| crystal | system | theory | remark | distance from the Cl atom to its nearest neighbour, La (charge +3) [Å] | distance from the Cl atom to its nearest neighbour, La (charge +1) [Å] |
|---|---|---|---|---|---|
| A-type lanthanum sesquioxide | Cl at an interstitial site | DD-RSH-CAM | the guest may have taken a host atom's site; this charge state isn't settled | 2.88 | 2.90 |